DFT results

DFT (r2SCAN) predicts that Ti3Ge2 in P4/mbm has a magnetic moment of 0.0 Bohr magnetons per atom.
DFT (r2SCAN) predicts that tetragonal AlGaBeSe4 in I-4, #82 has a magnetic moment of 0.0 Bohr magnetons per atom.
r2SCAN+rVV10 gives orthorhombic SbBr3 in Pnma, #62 a magnetic moment of 0.0 Bohr magnetons per atom.
DFT (r2SCAN) predicts that Li2Be3Ge in R-3m has a magnetic moment of 0.0 Bohr magnetons per atom.